Computed values

Q: What does r²SCAN+rVV10 shifted to the HSE06 gap give for monoclinic InMnLaS3 (space group #11)?
A: The refractive index in the long-wavelength limit is 2.67, the electronic dielectric constant is 7.15, the optical constant n at 589 nm is 2.96, the optical birefringence (λ → ∞) is 0.079, the birefringence Δn at 589 nm is 0.118 and the direct absorption onset at α = 1 μm⁻¹ is 2.60 eV.